Simulation summary

At the a collision-limit estimate on ωB97M(2)//PBE0-D3(BJ) level, the gas-phase reaction GaH2(SiH3) → GaH2 + SiH3 (remark: not checked against measurements) shows a log10 of an upper bound on the high-pressure rate constant in s⁻¹ (200 °C) of -15.1, a log10 of an upper bound on the high-pressure rate constant in s⁻¹ (300 °C) of -9.5 and a log10 of an upper bound on the high-pressure rate constant in s⁻¹ (400 °C) of -5.6.
According to ωB97M(2)//PBE0-D3(BJ), the gas-phase reaction BiH3 + H2O → BiH2(OH) + H2 (remark: not checked against measurements) has a reaction enthalpy at 298 K of 23.1 kJ/mol.
According to r2SCAN with semicore states, a Ga atom (bonded to 4 O at 1.82 to 1.90 Å) in amorphous 3:2:1 indium-gallium-zinc oxide (quenched sample no. 1, free of defects) (remark: such values missed their lab check; a learned potential made the glass) has a quadrupole coupling C_Q of ⁷¹Ga of -17.9 MHz.
At the RPBE//rev-vdW-DF2 level, the reaction 4/3 Al(N(CH3)2)3(g) + 1/2 [RhCl(CO)2]2(g) → RhAl(s) + 1/3 AlCl3(g) + 4 CH3NCH2(g) + 2 CO(g) + 2 H2(g) (remark: this method missed its lab check, putting depositions too far uphill) shows an electronic reaction energy of 3.24 eV, a reaction free energy with each gas at 1 bar (200 °C) of -2.15 eV, a reaction free energy with each gas at 1 bar (300 °C) of -3.10 eV and a reaction free energy with each gas at 1 bar (400 °C) of -4.05 eV.
According to rev-vdW-DF2, Zn-doped Pd(111) (one substitutional Zn in the topmost layer) has a height of Zn above the clean surface's top atoms of -0.06 Å, a displacement of Zn from the lattice site of 0.06 Å, a distance from Zn to the nearest Pd of 2.70 Å, a Bader charge of Zn of 0.47 e and a largest displacement of a host atom of 0.03 Å.
At the PBE0-D3(BJ) level, the gas-phase reaction TiCl4 + HF → TiFCl3 + HCl (remark: not checked against measurements) shows a reaction enthalpy at 298 K of -19.5 kJ/mol and a reaction entropy at 298 K and 1 bar of 14 J/(mol K).
At the a collision-limit estimate on ωB97M(2)//PBE0-D3(BJ) level, the gas-phase reaction TaCl4(NiPr2) → TaCl4 + NiPr2 (remark: not checked against measurements) shows a log10 of an upper bound on the high-pressure rate constant in s⁻¹ (200 °C) of -15.3, a log10 of an upper bound on the high-pressure rate constant in s⁻¹ (300 °C) of -9.2 and a log10 of an upper bound on the high-pressure rate constant in s⁻¹ (400 °C) of -4.8.
At the r2SCAN-D4//ωB97X-D3(BJ) level, the gas-phase ion-pair formation e⁻ + MoO2MeCl → MoO2Cl⁻ + CH3⁺ + e⁻ (remark: not checked against measurements; a ground state's spin is unsure) shows a thermochemical threshold energy at 0 K of 10.73 eV.